Within r2SCAN+rVV10, (2,4-dimethylpentadienyl)(ethylcyclopentadienyl)ruthenium adsorbed on pristine W(110) (1.13 nm² of surface per supercell) (remark: crowded by its periodic images; the adsorbed molecule has a nearly broken bond) is found to have a shortest distance from the molecule's Ru to the surface's W of 2.56 angstrom, a shortest distance from the molecule's C to the surface's W of 2.11 angstrom, a percentage elongation of the most stretched Ru-C bond of the adsorbate of 72 % and a q_Bader of the adsorbed molecule of -2.12 e.